Simulation summary

[vdW-DF2] FeHf₃ [Cmcm, #63]: DOS near EF (about ±0.4 eV) = 1.179 states/eV per atom